DFT results

r2SCAN-L run on rhombohedral ordered GaSe0.5S0.5 (#160), +1% isotropic strain within the (0001) plane finished: calculated band gap = 1.38 eV
PBE0-1/3 run on trigonal GaAl2P2As (#156) finished: calculated band gap = 3.28 eV